β-Si3N4(0001) with NH2 at 6.0 × 10¹⁴ cm⁻² and NH at 6.0 × 10¹⁴ cm⁻², reaction N-H* + N-Si(NH2)3* → (N)2Si(NH2)2* + NH3 (condensation; following N-H* + SiCl4 → N-SiCl3* + HCl and then N-SiCl3* + NH3 → N-SiCl2(NH2)* + HCl and then N-SiCl2(NH2)* + NH3 → N-SiCl(NH2)2* + HCl and then N-SiCl(NH2)2* + NH3 → N-Si(NH2)3* + HCl; the grafted Si is bonded to one NH of the surface), 1.50 nm² cell | r2SCAN+rVV10 | length of the newly formed Si–N bond in the product: 1.74 Å